First-principles data

Crystal & Symmetry & System & Theory & Remark & Result \\
\hline
Rh(C5H5)(cyclo[CCH$_{2}$CH$_{2}$CHCHCH$_{2}$CH$_{2}$CH]) on Rh(100) & - & - & rev-vdW-DF2 & this method missed its lab check; an adsorbate's ring lies on the surface, and has nearly left its metal & E$_{f}$ [reference phases: Rh(s), CH$_{4}$(g), H$_{2}$(g)] 10.42 eV \\
a-In-Ga-O (cation ratio In:Ga = 1:2) & - & O vacancy holding one H (charge 0; as H on metal; the missing O was bonded to 4 Ga; nearest metals Ga at 1.7 Å, Ga at 2.0 Å, Ga at 2.1 Å, Ga at 2.1 Å and Ga at 3.3 Å) & r²SCAN & not checked against measurements; a learned potential made the glass; this form is never the stable one in HSE06 & In, Ga and H hyperfine-induced ESR width (SD of the full spectrum about its centre) 72.3 mT; root-mean-square width of the entire electron spin resonance spectrum arising from indium, gallium and hydrogen hyperfine interactions (neglecting the nucleus that broadens it most) 37.2 mT; fractional spin participation ratio in a supercell of approximately 180 atoms 0.042 \\
In-Ga-Zn oxide (amorphous, 1:4:1 metal atomic ratio) & - & Ga atom (bonded to 4 O; 2.84 Å from the defect) at an O vacancy (charge +2; the missing O was bonded to 2 Ga and 2 Zn; nearest metals Ga at 2.0 Å, Zn at 2.4 Å, Ga at 2.8 Å, Zn at 2.9 Å and Zn at 3.3 Å) & r²SCAN & not checked against measurements; a learned potential made the glass; without the cell's charged background, about 0.2 eV higher per unit of positive charge; with the core hole its sign may differ & initial-state Ga 1s core-level binding energy shift relative to the Ga average in the defect-free film 0.47 eV; initial-state Ga 1s core-level binding energy shift relative to the same atom in the defect-free structure 0.14 eV \\
α-cristobalite SiO$_{2}$(101), θ(F) = 4.9 nm⁻² & - & ligand transfer F* + CF3COOH → CF3COO* + HF, which hands CF3COO to a top Si atom (originally bonded to 3 O and 1 F), simulation cell with a 1.63 nm² cross-section parallel to the surface & HSE06-D3(BJ)//r2SCAN+rVV10 & not checked against measurements & E$_{ads}$ of the reactant prior to reaction (more negative = stronger binding) -0.43 eV; ΔE$_{r}$ from isolated reactants to desorbed products 0.55 eV; energy of the adsorbed products relative to the separated reactants, before desorption 0.70 eV; desorption energy of the volatile product -0.16 eV \\
TiN(111) terminated by a full O layer occupying the next N lattice sites, with one O in three bearing H & - & reaction O-H* + TiCl4 → O-TiCl3* + HCl (first ligand exchange), cell cross-section 0.93 nm² parallel to the surface & rev-vdW-DF2//r2SCAN+rVV10 & r2SCAN+rVV10 missed its lab check on barriers; a structure isn't fully relaxed & E$_{a}$ from the adsorbed state 0.49 eV; transition-state energy relative to the separated reactants -0.23 eV; reverse barrier from the adsorbed products 0.34 eV; effective energy barrier including the desorption step (largest climb from any state to any later state) 0.52 eV \\
monoclinic (P21/c) Hf0.5Zr0.5O2 with Gd on 6.25% of the cation sites, Ti on 3.12% of the cation sites and compensating vacancies on 1.56% of the O sites & - & stress-free, one quasi-random Zr15Hf14Gd2TiO63 cell & r²SCAN & not checked against measurements & average ion-clamped dielectric constant ε$_{∞}$ 4.68 \\
Si(100)-(2×1), with one Cl on each dimer atom & - & etch step (*Ge)(*Si)SiCl2 + Cl(g) → (*Ge)SiCl3 + *Si• (Cl• breaking the Si-Si back bond; once the site has reacted with 1 Cl2; Ge in place of one of the site's Si neighbours), 1.18 nm² cell & rev-vdW-DF2//r2SCAN+rVV10 & not checked against measurements; includes the strain of a crowded layer; without the halogen atom's spin-orbit coupling & reaction energy ΔE at the best site identified (product minus isolated reactants) -2.42 eV \\
ordered Sc$_{0.125}$Al$_{0.875}$N & #8 & Ir at the Sc position (Ir$_{Sc}$), ordered alloy & DD-RSH-CAM & - & ZPL for capture of a valence-band hole (initial charge state 0) 3.00 eV; E$_{rel}$ (h⁺ capture at q = 0) 0.70 eV; mean phonon energy E$_{ph}$ for capture of a hole by the 0 charge state 81 meV; Huang–Rhys factor S (lower bound, hole capture, q = 0) 8.6; classical energy barrier for hole capture by multiphonon emission at charge 0 1.90 eV; PL peak position for radiative hole capture by the 0 charge state 2.31 eV \\
Ti & #194 & Rh on a lattice site (Rh$_{Ti}$) & optB86b-vdW on r2SCAN geometries & not checked against measurements & E$_{sol}$(Rh) vs. bulk Rh -0.93 eV \\
β-Si3N4 & P63/m & Al on Si's site next to Si on N's site, on the N site with 3 Si neighbours at a mean 1.73 Å, net spin 1 μB at charge +3 and 0 μB at charge +2, in a metastable form at charge +3 & HSE & it has rearranged away from the named sites; one charge is never the lowest (negative U) & (2+/3+) thermodynamic transition level above the valence band edge 0.02 eV; (2+/3+) thermodynamic transition level below the conduction band edge 5.74 eV \\
Ir(CH$_{2}$CHCH$_{2}$)(CO)$_{3}$* dissociation to Ir(CH$_{2}$CHCH$_{2}$)(CO)$_{2}$* + CO* on CO-precovered Ir(111) (5.6 CO nm⁻²) & - & 1.61 nm² of surface per periodic cell & optB88-vdW//rev-vdW-DF2 & the same calculation in rev-vdW-DF2 missed its lab check on clean surfaces' barriers; the barrier may be far too high, as the path may not begin at the reactant's lowest pose & E$_{TS}$ − E(gas-phase reactant) -2.27 eV \\
zircon-type ZrSiO$_{4}$ & - & P–P defect pair (P$_{Si}$–P$_{Si}$), charge 0, atom: O with 1 P at 1.55 Å and 2 Zr at 2.21 to 2.37 Å, 1.5 Å from the defect & PBEsol ΔSCF on r2SCAN geometries & such values missed their lab check & change in oxygen 1s binding energy from its perfect-crystal value 1.08 eV \\